First-principles data

splitting of CH3CO* into CH3* and CO* on the (111) face of rhodium with preadsorbed oxygen at 11.9 × 10¹⁴ cm⁻², lateral cell area: 1.01 nm² / r2SCAN+rVV10//rev-vdW-DF2 (remark: not checked against measurements; the slab's lower magnetic state isn't used) / reaction energy for separately adsorbed reactants and products -0.50 eV
otherwise adsorbate-free Si0.5Ge0.5(001) 2×1 surface, epitaxially strained to Si (−2.0%), reaction Al(CH3)2* → AlCH3* + CH3* (decomposition of an adsorbed fragment; the group's CH3 moves to a surface Si atom that is three or more bonds from its site, and its Al atom bonds to a surface Si atom that is two bonds from its site) at the two atoms of one dimer (Si-Al(CH3)2 and Si-CH3), lateral cell area of 2.36 nm² / rev-vdW-DF2//r2SCAN+rVV10 (remark: not checked against measurements; a state with two lone dangling bonds may have a lower, spin-polarized form; one random arrangement of the alloy; the initial surface has a lower form; the surface rearranged as it relaxed) / ΔE_rxn -0.68 eV
Si4O5N2 in non-crystalline form, reaction Si-O + HBr → Si-Br + H-O of one molecule with one Si-O bond, min. found across such bonds / PBE0-D3(BJ) on r2SCAN+rVV10 geometries (remark: the same calculation in r2SCAN+rVV10 missed its lab check on reaction energies; a learned potential made the glass) / reaction energy relative to the gas-phase molecule and the pristine glass (negative = exothermic) -0.49 eV
Ti(CH3)Cl2* → Ti(CH3)Cl* + Cl* on N/Ti-terminated TiN(100) / optB88-vdW//rev-vdW-DF2 (remark: this method puts whole depositions too far uphill) / reaction energy for separately adsorbed reactants and products 0.64 eV
fluorinated α-Al2O3(0001), with 15.3 F per nm², ligand transfer F* + Al(C2H5)3 → C2H5* + AlF(C2H5)2, which hands C2H5 to a top Al atom (originally bonded to 3 O and 3 F), 1.37 nm² cell / HSE06-D3(BJ)//r2SCAN+rVV10 (remark: not checked against measurements; a surface atom is also pulled from its site; the product has a lower form) / reaction energy from the separated reactants to the separated products 2.06 eV / reaction energy of the product desorption step 1.89 eV
As2Se3 in non-crystalline form, reaction As-Se + HF → As-F + H-Se of one molecule with one As-Se bond, one scissile bond of 2.49 Å selected for a low-lying transition state, with 3 Se around the target As and 2 As around the leaving Se, whose other bond is at 90° to it / r2SCAN+rVV10 (remark: this method missed its lab check on reaction energies; a learned potential made the glass) / reaction energy relative to the gas-phase molecule and the pristine glass (negative = exothermic) 0.31 eV
the reaction Al(CH3)2Cl* + ZrCl4* → Al(CH3)2Cl2* + ZrCl3* on Al-terminated D023-ZrAl3(110) / rev-vdW-DF2 (remark: this method puts whole depositions too far uphill) / reaction energy for separately adsorbed reactants and products 0.87 eV
reaction Si2Cl6* → 2 SiCl3* on Si-terminated C54-TiSi2(111) precovered with 8.8 Si per nm², lateral cell area: 1.36 nm² / r2SCAN+rVV10//rev-vdW-DF2 (remark: not checked against measurements) / reaction energy for separately adsorbed reactants and products -1.20 eV
SiH3CH3* dissociating into SiH2CH3* and H* on Ni/Si-terminated NiSi (111) precovered with 1.9 1-dimethylamino-2-propoxide per square nanometre, 1.54 nm² cell, dmap: 1-dimethylamino-2-propoxide / optB88-vdW//rev-vdW-DF2 (remark: not checked against measurements; an adsorbed state may be short-lived; the layer rearranges into a lower form than its reference; the layer has a lower arrangement that the search missed) / reaction energy for separately adsorbed reactants and products -1.18 eV
the reaction AlH2(acac)* → AlH2* + acac* on Al/Ru-terminated RuAl(110), acac: acetylacetonate / rev-vdW-DF2 (remark: this method puts whole depositions too far uphill) / reaction energy for separately adsorbed reactants and products 1.08 eV
splitting of CH3OH* into CH3* and OH* on the (111) face of iridium with preadsorbed oxygen at 9.7 × 10¹⁴ cm⁻², lateral cell area: 1.03 nm² / r2SCAN+rVV10//rev-vdW-DF2 (remark: not checked against measurements; the layer rearranges into a higher form than its reference, and a lower one may exist; the search may have missed a lower arrangement of the layer) / reaction energy for separately adsorbed reactants and products 0.65 eV
the reaction Ru(Me-amd)2(CO)2* → Ru(Me-amd)(CO)2* + Me-amd* on Ru(0001), Me-amd: N,N'-dimethylacetamidinate / rev-vdW-DF2 (remark: this method puts whole depositions too far uphill; a ligand is bound by another atom than usual) / reaction energy for separately adsorbed reactants and products -0.67 eV